We ran r2SCAN on WNiSi in P-62m and found that its computed bandgap is 0.00 eV.
When tetragonal CoZrN in P4/nmm is calculated with r2SCAN, the cell volume per atom is 12.1 Å³/atom.
When monoclinic BaS2O3 in P2_1/m is calculated with HSE06, the computed lowest direct bandgap is 5.25 eV.
When orthorhombic Tl2Au4Se3 in Pmmn is calculated with r2SCAN+rVV10, the computed bandgap is 1.15 eV.
When rhombohedral Cu2SnBr6 in R-3 is calculated with r2SCAN+rVV10, the cell volume per atom is 27.0 Å³/atom.
We ran HSE06 on tetragonal ordered Na0.25Li0.75Cl in I-42m and found that its computed lowest direct bandgap is 6.89 eV and its ρ is 1.70 g/cm^3.
When chalcopyrite LiInTe2 is calculated with r2SCAN, the clamped-ion permittivity ε∞ computed with the r2SCAN functional is 6.44.
When SrFeO3 in R-3m is calculated with r2SCAN, the ρ is 5.52 g/cm^3, the formation energy ΔEcp relative to the most competing phases is 24 meV/atom, the energy of cohesion is 5.25 eV/atom and the N(EF) is 0.20 per eV per atom. In experiments on SrFeO3 (perovskite, Pm-3m), the density is 5.488 g/cm³ (from unit-cell volume).
We ran r2SCAN+U on HgMnTeO6 in P312 and found that its net magnetization is 0.33 Bohr magnetons per atom.
When NH4Cl in F-43m is calculated with PBE, the cell volume per atom is 16.9 Å³/atom.
We ran PBE on hexagonal Cs2Pd in P6_3/mmc and found that its net magnetization is 0.00 Bohr magnetons per atom.
When orthorhombic CdMn2O3 in Imm2 (start: HSE06) is calculated with G0W0@HSE06, the Eg (G0W0/HSE06) is 1.57 eV, the G0W0/HSE06 lowest spin-allowed direct bandgap is 1.57 eV, the CBM spin splitting ΔE_CBM (G₀W₀/HSE06) is 0.00 eV and the splitting between majority- and minority-spin valence band edges in HSE06-based G0W0 is 0.00 eV.
We ran r2SCAN+rVV10 on NiV2Br6 in R-3 (remark: the magnetic order is undecided) and found that its maximum local magnetic moment is 2.52 Bohr magnetons, its μ0M is 0.00 T and its E(lowest non-FM order) − E(FM) is -48 meV per magnetic atom.
When monoclinic Li(NH3)Br in P2_1/m is calculated with r2SCAN+rVV10, the ΔEf is -0.84 eV/atom.
When rhombohedral NbMo2Te5I in R3m is calculated with HSE06, the computed lowest direct bandgap is 0.53 eV.
When orthorhombic AgScSe2 in P2_12_12_1 is calculated with r2SCAN, the ρ is 5.78 g/cm^3, the formation energy ΔEcp relative to the most competing phases is 18 meV/atom and the energy of cohesion is 4.25 eV/atom. Experiment gives AgScSe2 (P212121) a density of 5.33 g/cm³ (orthorhombic, AgErSe2 type, X-ray density).
When orthorhombic BaMgZnBi2 in Pnma is calculated with r2SCAN+D3, the net magnetization is 0.00 Bohr magnetons per atom.
We ran HSE06 on trigonal Pb2(BO3)Br in P321 and found that its ΔEf is -1.68 eV/atom.
When Ca2PI in R-3m is calculated with HSE06, the computed lowest direct bandgap is 2.73 eV.
When monoclinic SrSi2O5 in C2/c (NM calculation) is calculated with PBE, the cell volume per atom is 11.0 Å³/atom.
When monoclinic Be6Nb2VN9 in Cm is calculated with r2SCAN, the cell volume per atom is 9.2 Å³/atom.
We ran HSE06 on monoclinic CuHg2AsSe4 in Cm and found that its computed lowest direct bandgap is 1.66 eV and its computed electronic band gap Eg with SOC included is 1.45 eV.
When NaMgSi in P4/nmm is calculated with PBE, the net magnetization is 0.00 Bohr magnetons per atom.
When Mn4NBr5 in I41/a is calculated with r2SCAN+U+rVV10, the cell volume per atom is 25.7 Å³/atom.